DFT results

Task: estimate the HSE result for a Ge atom (bonded to 2 Si at 2.40 Å and 2 Ge at 2.44 to 2.45 Å; 8.9 Å into the Si0.5Ge0.5 from the interface) in a stack of SiO₂/relaxed Si₀.₅Ge₀.₅(001) (remark: one small model of the interface; the alloy is an ordered stand-in).
Answer: germanium partial atomic charge (IAO scheme, ground state) -0.04 e

Task: estimate the r²SCAN on HSE06 geometries result for Cᵢ in low quartz (silicon(IV) oxide) (charge -1, spin 1/2, about C1 symmetry, nucleus: O with 1 C at 1.33 Å and 1 Si at 1.84 Å, part of the defect, 1.33 Å from the atom with the most spin).
Answer: Voronoi spin population of the atom 0.203 electrons

Q: What does r²SCAN give for the CTB on (112) in molybdenum in Im3̄m (biaxially stretched by 2% in the plane) (remark: not checked against measurements)?
A: The fault energy per unit area is 659 mJ/m².

Task: estimate the transition-state theory on r²SCAN+rVV10 result for the reaction Mo(CO)6 → Mo(CO)5* + CO on amorphous InGaZnO₄ surface bearing 6.9 OH groups per nm² (lateral cell area 1.16 nm², under 10 Pa of gas) (remark: this method missed its lab check on sticking probabilities; one patch of a glass that a learned potential made; the slab has a lower form).
Answer: log10 of the net rate per site in s⁻¹ at 150 °C, ignoring competing reactions -4.5, log10 of the net rate per site in s⁻¹ at 250 °C, ignoring competing reactions -3.7, log10 of the net rate per site in s⁻¹ at 350 °C, ignoring competing reactions -3.1 and log10 of the net rate per site in s⁻¹ at 450 °C, ignoring competing reactions -2.7

Task: estimate the LDA on r²SCAN+rVV10 geometries result for an isolated slab with 5 metal-atom layers built from bulk P42/nmc HfO₂ in the (101) orientation (5 adsorbed H₂O per face per 45 Å² surface unit cell, indices based on a 3.6 × 3.6 × 5.2 Å unit cell) (remark: not checked against measurements).
Answer: energy of the uncleaved crystal above the bulk monoclinic phase (space group P21/c) 114.6 meV per cation

Q: What does PBEsol ΔSCF on r²SCAN+rVV10 geometries give for an O atom (bonded to C, and to Al of the surface) of intact adsorbed acetic acid on clean NiAl(110) slab (adsorbed at an areal density of 1.08/nm²) (remark: not checked against measurements; at best metastable, as a reacted form is lower)?
A: The O 1s XPS chemical shift referenced to O bonded to C in the free AcOH molecule after addition of the adsorbate-free surface's work function is -0.71 eV.

Q: What does GGA-PBEsol give for (0001) cleavage through a layer of substitutional Pd on Co sites in cobalt metal in P6₃/mmc (Pd areal density 4.78 nm⁻², i.e. 1 per 4 in-plane primitive cells, uncharged cell, interlayer spacing 1.98 Å at the cut)?
A: The max. atomic magnetic moment (rigid opening displacement δ = 2.2 Å) is 1.77 μB and the largest site magnetic moment with the two halves moved rigidly far apart is 1.76 μB.

Q: What does detailed balance with unit sticking on RPBE//rev-vdW-DF2 give for SiI₄ on the mixed cobalt/silicon-terminated CoSi (100) surface (remark: the same calculation in rev-vdW-DF2 missed its lab check on binding energies; an adsorbate has partly split)?
A: The log10 k_des(200 °C) in s⁻¹ is 1.9, the log10 k_des(300 °C) in s⁻¹ is 4.4 and the log10 k_des(400 °C) in s⁻¹ is 6.2.